- trigonal GeSn₂Se₂Te (P3m1, trigonal): r2SCAN average volume per atom 28.2 Å3/atom
- Li2SiS3 (Cc): LC-ωPBE Hill shear modulus 19.66 GPa, modulus of elasticity (Hill average) 50.80 GPa, highest phonon frequency at q = 0 for the cell used in the calculation 627.0 cm^-1, Hill-averaged Poisson ratio 0.292, speed of sound (longitudinal, polycrystalline) 5.769 km/s, speed of sound (shear waves, polycrystal) 3.128 km/s
- rhombohedral ZnCaAsI (R-3m, rhombohedral): r²SCAN0 calculated band-gap energy 2.41 eV
- TlCdInI3Br3 (P1): r2SCAN reciprocal of the direction-averaged inverse hole effective mass 1.060 mₑ, highest phonon frequency at q = 0 for the cell used in the calculation 163.4 cm^-1, mixing energy relative to TlCdInBr₆ and TlCdInI₆ in the P312 structure -0.168 meV/atom